First-principles data

crystal & system & theory & remark & result \\
\hline
amorphous silicon nitride with excess silicon and 13 at.% incorporated H (SiN:H, simulated as Si52N56H16) & reaction Si-Si + HCl → Si-Cl + H-Si of one molecule with one Si-Si bond, transition state, at a typical 2.28 Å Si–Si bond, attacked Si bonded to 2 N and 2 Si, leaving Si to 2 N and 2 Si at 86°, 102° and 119° to the bond & r²SCAN+rVV10 & the glass is a bond-switching model; other bonds change too; the highest of 2 saddles; the attacked bond doesn't fully break & imaginary frequency (rest of the glass fixed) 730 cm⁻¹; distance between the attacked and leaving Si atoms 2.24 Å; d(Si–Cl) between the attacked atom and the Cl from the molecule 3.35 Å; distance between the attacking molecule's chlorine and the transferring hydrogen 1.75 Å; distance of the transferred hydrogen atom from the leaving silicon atom 1.85 Å \\
hybrid organosilica glass (SiCOH) with CH2 substituted for one in four bridging oxygens (simulation cell Si32C16O48H32) & reaction Si-O + CH3OH → Si-OCH3 + H-O of one molecule with one Si-O bond, activated complex for one scissile bond (1.63 Å, chosen for a low TS), attacked Si center bound to 4 O, leaving-group O to 2 Si at 134° to the scissile bond & r²SCAN+rVV10 & the glass is a bond-switching model & imaginary frequency (rest of the glass fixed) 107 cm⁻¹; internuclear distance r between the attacked silicon and the leaving oxygen 1.97 Å; d(Si–O) between the attacked atom and the O from the molecule 1.78 Å; distance between the attacking molecule's oxygen and the transferring hydrogen 1.34 Å; distance of the transferred hydrogen atom from the leaving oxygen atom 1.09 Å \\